Simulation summary

* α-quartz SiO2(10-10) with a vicinal silanol density of 7.6 nm⁻², etch step (*O)2SiF2 + HCl(g) → (*O)SiClF2 + *OH (HCl breaking the Si-O back bond; once the site has reacted with 1 HF), 1.31 nm² surface cell: rev-vdW-DF2//r2SCAN+rVV10 (remark: r2SCAN+rVV10 missed its lab check on barriers) activation barrier relative to the adsorbed reactants 1.45 eV, TS energy relative to isolated reactants 1.05 eV, back-reaction barrier 0.77 eV